First-principles data

Within DFT-LDA, a two-dimensional crystal of ZrTe2 [P-3m1, trigonal] (thickness 1 layer) (remark: doubtful: it includes the strain energy of another functional's geometry) is found to have an energy of formation of -0.86 eV per atom.
Within GGA-PBEsol, the (001) surface of OsGa3 [P42/mnm] (13.5 Å film) is found to have a surface energy of 2.13 J/m².
Ag6InSn [P4/mmm] was studied in GGA-PBE, where its density of states within about 0.4 eV of the Fermi level equals 0.280 states/eV per atom.
Chlorine on the sulfur site (Cl_S) (site 2 of 8) in Ta2WMoS8 [P1, triclinic] (1 of 16 replaced) was studied in GGA-PBE, where its density of states within about 0.4 eV of the Fermi level equals 0.334 states/eV per atom.
A two-dimensional crystal of HfVSe4 [P2/m, monoclinic] (thickness 1 layer) was studied in GGA-PBE (remark: doubtful: it includes the strain energy of another functional's geometry), where its energy of formation equals -0.96 eV per atom.
Within GGA-PBEsol, the (110) surface of chalcopyrite NaPN2 [I-42d] (8.8 Å film) is found to have an ionization potential of 5.24 eV.
Cd12S9TeSe2 [P31m, trigonal] was studied in PET-OMat-S (machine-learned potential), where its volume equals 27.5 Å³ per atom.
the (100) GeSnO4 surface [Cmmm, orthorhombic] (thickness t = 9.8 Å) was studied in DFT-LDA, where its ionization potential equals 7.90 eV.
A neutral vacant gallium site (Va_Ga) in GaAl3O6 [R3, rhombohedral] (calculated in a cell of 40 atoms) was studied in DFT-LDA, where its net spin moment of the cell equals 3 μB and its largest spin moment on one atom equals 0.377 μB.
Within optB88-vdW, the (11-20) surface of GeSi5 [P3m1] (3.9 Å film, hydrogen-capped) is found to have an electron affinity of 3.12 eV.
The (001) surface of rock-salt NbC [Fm-3m] (8.9 Å film) was studied in DFT-LDA, where its density of states within about 0.2 eV of the Fermi level equals 0.393 states/eV per atom.
Within PBEsol+D3(BJ), the (001) surface of GeSiO4 [P21] (21.4 Å film) is found to have a calculated band gap of 2.52 eV.
Within GGA-PBEsol, the (010) PdSeS surface [Pca21, orthorhombic] (thickness t = 11.4 Å) is found to have an ionization potential of 5.22 eV.
the (11-20) CaMg2Bi2 surface [P-3m1, trigonal] (thickness t = 9.5 Å) was studied in GGA-PBEsol, where its mean distance to the nearest neighbour equals 2.949 Å, its distance between the film's outermost nuclei equals 7.518 Å and its shortest distance between two atoms equals 2.878 Å.
the (110) zinc-blende InSb surface [F-43m, cubic] (thickness t = 9.4 Å) was studied in TPSS (remark: doubtful: it includes the strain energy of another functional's geometry), where its surface energy equals 0.34 J/m².
Ba2CaTa3O9 [P-3m1, trigonal] was studied in GGA-PBEsol, where its energy of formation equals -2.95 eV per atom.